monoclinic YAl3N4 in Cm, Ni_i center, ordered alloy, at the chemical-potential limit that minimizes the defect formation energy, μ_Ni = 0 eV referenced to the element
functional: r²SCAN with HSE06 band edges
remark: a lower state may be missing; an unsure finite-size correction; not checked against measurements
formation energy with Fermi level at valence band top (charge +3): -1.41 eV